PBEsol run on Al5Zn2 in C2/m finished: atomic volume = 15.5 Å3/atom
r2SCAN run on Cd2Hg3Se2Te3 in Cm, (010) surface, 9.2 Å film finished: valence band maximum below the vacuum level = 5.44 eV
B3LYP run on BiScO2Se in Cmcm finished: theoretical band-gap energy = 2.12 eV
SevenNet-l3i5 (machine-learned potential) run on TiKRbCl6 in F-43m, neutral interstitial Rb, 36-atom cell, chemical potentials of the pure elements finished: energy of formation = -1.61 eV